Simulation summary

When the (11-20) WC-type tungsten mononitride surface (7.1 Å slab) is calculated with r2SCAN meta-GGA, the density of states within about 0.2 eV of the Fermi level is 0.534 states/eV per atom.
When a sheet of BaSnF4 (barium tetrafluorostannate) [P4/nmm] (1L) is calculated with PBE+D3(BJ), the ionization potential is 5.6 eV.
We ran DFT (PBEsol) on a substitutional gallium atom in β-tin silicon (1 out of 32) and found that its density of states within about 0.4 eV of the Fermi level is 0.370 states/eV per atom.
We ran DFT-LDA on ordered ZrBr1.5Cl2.5 [P1] (remark: doubtful) and found that its hole mass (harmonic mean over directions) is 2.892 m_e.